{"formula": "Y2TeO6", "sg": "R-3, rhombohedral", "case": "neutral Y monovacancy (VY), cell size N_atoms = 36", "xc": "r2SCANh", "calculated largest gap near E_F [eV]": 2.321, "calculated E_LUMO − E_HOMO [eV]": 1.633, "total spin moment per cell [μB]": 3, "largest atomic spin magnetic moment [μB]": 0.593}
{"formula": "tetragonal strontium hafnate", "sg": "I4/mcm, tetragonal", "case": "Ca substitutional on Sr (CaSr), site fraction 1/6", "experimental value": "undoped SrHfO3 (cubic perovskite, Pm-3m): band gap 6.1 eV", "xc": "GGA-PBEsol", "calculated largest gap near E_F [eV]": 4.129, "calculated E_LUMO − E_HOMO [eV]": 4.129}
{"formula": "BeK4PAs", "sg": "R3m, rhombohedral", "xc": "HSE06@PBE", "calculated largest gap near E_F [eV]": 1.625, "calculated E_LUMO − E_HOMO [eV]": 1.625}
{"formula": "Se5S", "sg": "C2, monoclinic", "case": "neutral antisite S on the Se sublattice (SSe) (site 2 of 3), cell size N_atoms = 36", "xc": "HSE06@PBE", "calculated largest gap near E_F [eV]": 1.259, "calculated E_LUMO − E_HOMO [eV]": 1.259}
{"formula": "HfGeO4", "sg": "Cmmm", "case": "F substituting for O (next to 1 Ge and 2 Hf), under -0.8% of biaxial strain in the (010) plane (on the ordered crystal's own axes), 25% F", "xc": "r²SCAN", "calculated largest gap near E_F [eV]": 2.611, "calculated E_LUMO − E_HOMO [eV]": 0.000}
{"formula": "GeSb2Te4", "case": "Si substituting for Sb (site 2 of 2) in a sheet, 25% Si", "xc": "optB88-vdW", "calculated largest gap near E_F [eV]": 0.451, "calculated E_LUMO − E_HOMO [eV]": 0.000}
{"formula": "ordered PbZr0.5Ti0.5O3", "sg": "Pmm2, orthorhombic", "case": "neutral O monovacancy (VO) (next to 2 Zr), cell size N_atoms = 30", "xc": "PBE0", "remark": "doubtful", "calculated largest gap near E_F [eV]": 2.363}
{"formula": "θ-aluminum oxide", "experimental value": "band gap 7.4 eV (θ)", "xc": "PBE+D3(BJ)", "calculated largest gap near E_F [eV]": 4.664, "calculated E_LUMO − E_HOMO [eV]": 4.664}